First-principles data

Calculations on gaseous CuCl(NMe3)⁻ (doublet, in loosely held pieces, anion of: chloro(trimethylamine)copper) with ωB97X-D3(BJ) (remark: the ion is at best metastable) yield a Cu Hirshfeld charge of -0.35 e, a Cl Hirshfeld charge of -0.53 e, a Hirshfeld atomic spin population of copper of 0.91 and a Hirshfeld atomic spin population of chlorine of 0.06. With RPBE//rev-vdW-DF2, we obtain for an adlayer of RuCp on Al/Ru-terminated RuAl(110) (A = 1.77 nm²) (remark: not checked against measurements; at best metastable in rev-vdW-DF2; a forced packing, past saturation) an E_form per adsorbate (mean, 4.5 nm⁻², reference states Ru(s), CH4(g), H2(g)) of 7.41 eV.